DFT results

formula & space group & case & method & remark & result \\
\hline
cubic PbPd$_{2}$V & Fm$\bar{3}$m & - & revPBE & not the ground state; doubtful: it includes the strain energy of another functional's geometry & enthalpy of formation -0.03 eV per atom \\
Sc3LaN & Pm-3m & - & DFT (LDA) & without LO-TO splitting & ω$_{max}$(Γ) 336 cm^-1 \\
tetragonal S$_{2}$SeZn$_{3}$ & I$\bar{4}$m2 & - & LAK & - & enthalpy of formation -1.04 eV per atom \\
Zn2STe & R3m & +2.25% uniaxial strain along [0001] & Stillinger-Weber (force field) & - & frequency of the lowest Γ-point optical mode (negative values denote imaginary frequencies) 84.56 cm^-1 \\
hexagonal As$_{2}$LuPZn$_{3}$ & P$\bar{6}$m2 & under uniaxial strain of -1% in the [0001] direction & PBEsol+U & - & hole effective mass m$_{h}$* harmonically averaged over directions 0.280 m₀; E(ε) − E(0) 1.324 meV atom⁻¹; uniaxial tensile stress (negative in compression) -1.734 GPa \\
hexagonal BGaN$_{2}$ & P$\bar{6}$2m & at 0.5 GPa & DFT (LDA) & - & atomic volume 10.7 Å³/atom \\
trigonal Co$_{2}$GeNi$_{6}$Si$_{3}$ & P3m1 & at 10 GPa & DFT (PBEsol) & - & volumetric strain -3.969 % \\
monoclinic Cd$_{4}$MgO$_{8}$Zn$_{3}$ & Pm & under uniaxial strain of +2.4% in the [001] direction & DFT (r2SCAN) & - & unit cell dimension a 8.044 Å; b-axis lattice constant 3.367 Å; unit-cell parameter c 8.337 Å; mass density 5.895 g cm⁻³; average nearest-neighbour interatomic distance 2.031 Å; shortest Zn–neighbor distance in the first coordination shell 1.963 Å \\
hexagonal CNNbTa & P$\bar{6}$m2 & -2% equibiaxial strain in (0001) & DFT (PBEsol) & - & atomic volume 10.6 Å³/atom \\
rhombohedral antimony(III) iodide & R$\bar{3}$ & fixed AsI$_{3}$ cell & r2SCAN+D3(BJ) & - & average nearest-neighbour interatomic distance 2.993 Å \\
monoclinic AgF$_{6}$Na$_{5}$ & P2/m & under uniaxial strain of +2.4% in the [100] direction & PBE+D3 & - & electron effective mass 0.70 m₀ \\
Se$_{10}$Sn$_{2}$Ti$_{2}$W & - & nanosheet & DFT (LDA) & - & density of states N(E) averaged over approximately E$_{F}$ ± 0.2 eV 0.417 states/eV per atom \\